DFT results

We ran DFT-r2SCAN on the F_i–H_i pair in c-In2O3 (charge 0, C1 symmetry, local vibrational mode: the 2nd highest of 6, a bend or wag of H across its bond to O) and found that its change in harmonic vibrational frequency on ¹⁸O labelling of one ¹⁶O lying 0.98 Å from the H of the defect is -2.0 cm^-1.
When a C atom (in CH3; bonded to 3 H, and to Si of the surface) of reacted InMe3 (split into C2H6In (on O) and CH3 (on Si)) on surface of dried amorphous SiO2, with exposed Si atoms under strain and 1.4 free OH per square nanometre (adsorption density 0.69 nm⁻²) is calculated with r²SCAN ΔSCF on r²SCAN+rVV10 geometries (remark: its lab check passed, but had no case like this; one small patch, and a learned potential made the glass; the surface is metastable, as it has a lower form; other products may be lower), the carbon 1s ionisation energy referred to the adsorbate-free surface's vacuum level after calibration against a single measured line is 290.61 eV.
We ran transition-state theory with Eckart tunneling on CCSD(T)//ωB97X-D3(BJ) on the gas-phase conversion of SiH3N(CH3)2 to SiH3OCHO via protonolysis by HCOOH with release of HN(CH3)2 (remark: the same calculation in ωB97M-V missed its lab check on rates; overstated, as the saddle lies below the reactants) and found that its log10 k at 100 °C (high-pressure limit, k in cm³ molecule⁻¹ s⁻¹) is -12.0, its log10 k at 200 °C (high-pressure limit, k in cm³ molecule⁻¹ s⁻¹) is -12.6, its log10 k at 300 °C (high-pressure limit, k in cm³ molecule⁻¹ s⁻¹) is -13.0 and its log10 k at 400 °C (high-pressure limit, k in cm³ molecule⁻¹ s⁻¹) is -13.2.
When shandite Ni3S2Sn2 (r2SCAN-optimized geometry) is calculated with HSE06 + Boltzmann transport with a constant mean free path (remark: the same calculation in r2SCAN missed its lab check), the ordinary RH (B ∥ a, B → 0, 295 K) is -1.70 ×10⁻¹⁰ m³/C, the ordinary Hall coefficient R0 in the low-field limit (T = 295 K, H ∥ c, negative for electrons) is -2.47 ×10⁻¹⁰ m³/C and the ordinary ⟨RH⟩ (295 K, B → 0, orientation average) is -1.96 ×10⁻¹⁰ m³/C.
When the dissociation of an isolated CHFI molecule into CHF and I⁻ upon capture of a free electron is calculated with ωB97M-V//ωB97X-D3(BJ) (remark: not checked against measurements), the thermodynamic threshold energy at 0 K is -0.94 eV.
When an In atom (bonded to 6 O; to 5 O without the defect; 2.59 Å from the defect) at interstitial H (charge -1; as a hydroxyl; nearest metals Zn at 2.4 Å, Zn at 2.4 Å, In at 2.5 Å, Ga at 2.6 Å and In at 2.6 Å) in InGaZnO4 quenched into the amorphous state at 270 K ps⁻¹ is calculated with DFT-r2SCAN (remark: not checked against measurements; a learned potential made the glass; metals trap two of the electrons, and in HSE06 such forms are almost never as stable as charge +1; without the cell's charged background, about 0.2 eV higher per unit of positive charge; with the core hole its sign may differ), the In 1s binding energy shift in the initial-state approximation, relative to the In mean in the pristine film is -0.07 eV and the initial-state In 1s core-level binding energy shift relative to the same atom in the defect-free structure is 0.23 eV.
When interstitial H in gamma-InSe [R3m] (with the pure elements as reservoirs) is calculated with r²SCAN+rVV10 with HSE06 band edges (remark: a lower state may be missing; not checked against measurements), the energy of defect formation with the Fermi level at the gap centre is 0.94 eV and the q minimizing the formation energy E_f(q) at EF = Eg/2 above the VBM is 1 e.
We ran PBE0-D3(BJ)//ωB97X-D3(BJ) on the formation of F⁻ and neutral ZrF3(thf) by DEA to ZrF4(thf) in the gas phase (thf: tetrahydrofuran) (remark: not checked against measurements) and found that its thermodynamic threshold energy at 0 K is 3.39 eV.